DFT results

| Compound | Space group | Case | Functional | Harmonic mean of the directional hole effective masses [m₀] | E(ε) − E(0) [meV atom⁻¹] | Shear stress σ_s [GPa] |
|---|---|---|---|---|---|---|
| potassium zirconate (K₂ZrO₃) | Pnma | +2.25% shear deformation between [001] and [010] | DFT (r2SCAN) | 2.416 | 0.563 | 0.445 |